Computed values

Ga1 Mo8 O32 Zr7 [C2, monoclinic]; hybrid DFT (HSE06); theoretical band gap: 1.52 eV
Al4 Ga2 O9 [P-3c1, trigonal]; an optimally tuned hybrid with spin-orbit coupling; theoretical band gap: 8.02 eV
As1 Fe1 N1 Th1 [P4/nmm, tetragonal]; DFT (r2SCAN); density: 8.63 g/cm³; energy above competing phases: -95 meV/atom; cohesive energy: 5.82 eV/atom
Ag40 Au15 Pt1 [P1, triclinic], dilute Pt impurity; DFT (r2SCAN) (remark: with the Pt on Ag); heat of solution of the dopant: -0.02 eV; heat of solution of the dopant at saturation: 0.10 eV; change of volume by one atom of the dopant: -2.8 Å³; binding energy of the dopant with a vacancy: -0.01 eV